Computed values

NbPS (#71); derived from the RPA on formation and cohesion (on r2SCAN's orbitals); negative of the RPA specific enthalpy of formation 1.740 kJ/g
BeGeP2 (I-42d); derived from the RPA on formation and cohesion (on r2SCAN's orbitals); negative of the RPA specific enthalpy of formation 1.039 kJ/g
TaNiAs (#62); derived from the RPA on formation and cohesion (on r2SCAN's orbitals); negative of the RPA specific enthalpy of formation 0.418 kJ/g